{"compound": "gaseous Se(OEt)2", "system": "name: diethoxoselenium", "method": "binary-encounter-Bethe (BEB) theory on Hartree-Fock orbitals with an ωB97M-V threshold", "remark": "not checked against measurements", "total electron-impact ionization cross section at 70 eV [Å²]": 17.0, "total electron-impact ionization cross section at 100 eV [Å²]": 16.8, "total electron-impact ionization cross section at 200 eV [Å²]": 13.6, "total electron-impact ionization cross section at 500 eV [Å²]": 8.05, "total electron-impact ionization cross section at 1000 eV [Å²]": 4.90}
{"compound": "gaseous C2F3Br", "system": "name: bromotrifluoroethylene", "method": "binary-encounter-Bethe (BEB) theory on Hartree-Fock orbitals with an ωB97M-V threshold", "remark": "not checked against measurements", "total electron-impact ionization cross section at 70 eV [Å²]": 8.87, "total electron-impact ionization cross section at 100 eV [Å²]": 9.12, "total electron-impact ionization cross section at 200 eV [Å²]": 7.87, "total electron-impact ionization cross section at 500 eV [Å²]": 4.96, "total electron-impact ionization cross section at 1000 eV [Å²]": 3.11}
{"compound": "gaseous GaMe2(vinyl)", "system": "name: dimethyl(vinyl)gallium", "method": "binary-encounter-Bethe (BEB) theory on Hartree-Fock orbitals with an ωB97M-V threshold", "remark": "not checked against measurements", "total electron-impact ionization cross section at 70 eV [Å²]": 13.9, "total electron-impact ionization cross section at 100 eV [Å²]": 13.5, "total electron-impact ionization cross section at 200 eV [Å²]": 10.8, "total electron-impact ionization cross section at 500 eV [Å²]": 6.45, "total electron-impact ionization cross section at 1000 eV [Å²]": 3.99}
{"compound": "gaseous Ir(O2CH)2", "system": "name: bis(formato)iridium", "method": "binary-encounter-Bethe (BEB) theory on Hartree-Fock orbitals with an ωB97M-V threshold", "remark": "not checked against measurements; Hartree-Fock's electronic state may differ from DFT's", "total electron-impact ionization cross section at 70 eV [Å²]": 13.4, "total electron-impact ionization cross section at 100 eV [Å²]": 13.8, "total electron-impact ionization cross section at 200 eV [Å²]": 11.9, "total electron-impact ionization cross section at 500 eV [Å²]": 7.44, "total electron-impact ionization cross section at 1000 eV [Å²]": 4.63}
{"compound": "gaseous PdI", "system": "name: palladium monoiodide", "method": "binary-encounter-Bethe (BEB) theory on Hartree-Fock orbitals with an ωB97M-V threshold", "remark": "not checked against measurements; its ionization threshold is unsure; Hartree-Fock's electronic state may differ from DFT's", "total electron-impact ionization cross section at 70 eV [Å²]": 11.3, "total electron-impact ionization cross section at 100 eV [Å²]": 10.5, "total electron-impact ionization cross section at 200 eV [Å²]": 8.09, "total electron-impact ionization cross section at 500 eV [Å²]": 4.71, "total electron-impact ionization cross section at 1000 eV [Å²]": 2.85}
{"compound": "gaseous AlMe2(iPr)", "system": "name: isopropyldimethylaluminium", "method": "binary-encounter-Bethe (BEB) theory on Hartree-Fock orbitals with an ωB97M-V threshold", "remark": "not checked against measurements", "total electron-impact ionization cross section at 70 eV [Å²]": 17.5, "total electron-impact ionization cross section at 100 eV [Å²]": 16.8, "total electron-impact ionization cross section at 200 eV [Å²]": 13.0, "total electron-impact ionization cross section at 500 eV [Å²]": 7.49, "total electron-impact ionization cross section at 1000 eV [Å²]": 4.50}
{"compound": "gaseous TeMe(SH)", "system": "name: methyl(sulfanyl)tellurium", "method": "binary-encounter-Bethe (BEB) theory on Hartree-Fock orbitals with an ωB97M-V threshold", "remark": "not checked against measurements", "total electron-impact ionization cross section at 70 eV [Å²]": 12.2, "total electron-impact ionization cross section at 100 eV [Å²]": 11.3, "total electron-impact ionization cross section at 200 eV [Å²]": 8.36, "total electron-impact ionization cross section at 500 eV [Å²]": 4.65, "total electron-impact ionization cross section at 1000 eV [Å²]": 2.75}
{"compound": "gaseous SbI3", "system": "name: antimony triiodide", "method": "binary-encounter-Bethe (BEB) theory on Hartree-Fock orbitals with an ωB97M-V threshold", "remark": "not checked against measurements", "total electron-impact ionization cross section at 70 eV [Å²]": 19.4, "total electron-impact ionization cross section at 100 eV [Å²]": 17.5, "total electron-impact ionization cross section at 200 eV [Å²]": 12.6, "total electron-impact ionization cross section at 500 eV [Å²]": 6.81, "total electron-impact ionization cross section at 1000 eV [Å²]": 3.99}
{"compound": "gaseous AgCl(N2)", "system": "name: chloro(dinitrogen)silver", "method": "binary-encounter-Bethe (BEB) theory on Hartree-Fock orbitals with an ωB97M-V threshold", "remark": "not checked against measurements; Hartree-Fock's electronic state may differ from DFT's", "total electron-impact ionization cross section at 70 eV [Å²]": 11.0, "total electron-impact ionization cross section at 100 eV [Å²]": 10.9, "total electron-impact ionization cross section at 200 eV [Å²]": 8.98, "total electron-impact ionization cross section at 500 eV [Å²]": 5.49, "total electron-impact ionization cross section at 1000 eV [Å²]": 3.40}
{"compound": "gaseous CH2SiMe3", "system": "name: trimethylsilylmethyl radical", "method": "binary-encounter-Bethe (BEB) theory on Hartree-Fock orbitals with an ωB97M-V threshold", "remark": "not checked against measurements", "total electron-impact ionization cross section at 70 eV [Å²]": 14.6, "total electron-impact ionization cross section at 100 eV [Å²]": 14.1, "total electron-impact ionization cross section at 200 eV [Å²]": 10.9, "total electron-impact ionization cross section at 500 eV [Å²]": 6.30, "total electron-impact ionization cross section at 1000 eV [Å²]": 3.79}
{"compound": "gaseous EtCOMe", "system": "name: 2-butanone", "method": "binary-encounter-Bethe (BEB) theory on Hartree-Fock orbitals with an ωB97M-V threshold", "remark": "not checked against measurements", "total electron-impact ionization cross section at 70 eV [Å²]": 11.1, "total electron-impact ionization cross section at 100 eV [Å²]": 11.0, "total electron-impact ionization cross section at 200 eV [Å²]": 8.97, "total electron-impact ionization cross section at 500 eV [Å²]": 5.36, "total electron-impact ionization cross section at 1000 eV [Å²]": 3.28}
{"compound": "gaseous TiCl3(NC4H8)", "system": "name: trichloro(pyrrolidino)titanium", "method": "binary-encounter-Bethe (BEB) theory on Hartree-Fock orbitals with an ωB97M-V threshold", "remark": "not checked against measurements; Hartree-Fock's electronic state may differ from DFT's", "total electron-impact ionization cross section at 70 eV [Å²]": 23.0, "total electron-impact ionization cross section at 100 eV [Å²]": 22.6, "total electron-impact ionization cross section at 200 eV [Å²]": 18.0, "total electron-impact ionization cross section at 500 eV [Å²]": 10.6, "total electron-impact ionization cross section at 1000 eV [Å²]": 6.41}
{"compound": "gaseous MoBr2(CO)3", "system": "name: dibromotricarbonylmolybdenum", "method": "binary-encounter-Bethe (BEB) theory on Hartree-Fock orbitals with an ωB97M-V threshold", "remark": "not checked against measurements; Hartree-Fock's electronic state may differ from DFT's; a ground state's spin is unsure", "total electron-impact ionization cross section at 70 eV [Å²]": 19.1, "total electron-impact ionization cross section at 100 eV [Å²]": 18.8, "total electron-impact ionization cross section at 200 eV [Å²]": 15.2, "total electron-impact ionization cross section at 500 eV [Å²]": 9.13, "total electron-impact ionization cross section at 1000 eV [Å²]": 5.59}
{"compound": "gaseous WO(NH2)", "system": "name: amidooxotungsten", "method": "binary-encounter-Bethe (BEB) theory on Hartree-Fock orbitals with an ωB97M-V threshold", "remark": "not checked against measurements; Hartree-Fock's electronic state may differ from DFT's", "total electron-impact ionization cross section at 70 eV [Å²]": 8.63, "total electron-impact ionization cross section at 100 eV [Å²]": 8.52, "total electron-impact ionization cross section at 200 eV [Å²]": 6.97, "total electron-impact ionization cross section at 500 eV [Å²]": 4.21, "total electron-impact ionization cross section at 1000 eV [Å²]": 2.58}
{"compound": "gaseous FeCl(CO)2", "system": "name: dicarbonylchloroiron", "method": "binary-encounter-Bethe (BEB) theory on Hartree-Fock orbitals with an ωB97M-V threshold", "remark": "not checked against measurements; Hartree-Fock's electronic state may differ from DFT's; a ground state's spin is unsure", "total electron-impact ionization cross section at 70 eV [Å²]": 10.7, "total electron-impact ionization cross section at 100 eV [Å²]": 10.9, "total electron-impact ionization cross section at 200 eV [Å²]": 9.27, "total electron-impact ionization cross section at 500 eV [Å²]": 5.85, "total electron-impact ionization cross section at 1000 eV [Å²]": 3.67}
{"compound": "gaseous In(vinyl)3", "system": "name: trivinylindium", "method": "binary-encounter-Bethe (BEB) theory on Hartree-Fock orbitals with an ωB97M-V threshold", "remark": "not checked against measurements", "total electron-impact ionization cross section at 70 eV [Å²]": 18.9, "total electron-impact ionization cross section at 100 eV [Å²]": 18.3, "total electron-impact ionization cross section at 200 eV [Å²]": 14.6, "total electron-impact ionization cross section at 500 eV [Å²]": 8.65, "total electron-impact ionization cross section at 1000 eV [Å²]": 5.28}